| crystal | symmetry | system | method | remark | quadrupole coupling eQVzz/h of ¹¹⁵In [MHz] | net spin on the atom (in its Voronoi cell) [electrons] |
|---|---|---|---|---|---|---|
| ZnGaInO4 | P2/m | P(O), Ga and Zn ordered in rows, charge 0, spin 1/2, on the O site with 2 Ga and 2 Zn at a mean 2.03 Å, about Cs symmetry, nucleus: In with 6 O at 2.13 to 2.24 Å, 3.44 Å from the atom with the most spin | r²SCAN on HSE06 geometries | this charge is never the stable one | 161 | 0.001 |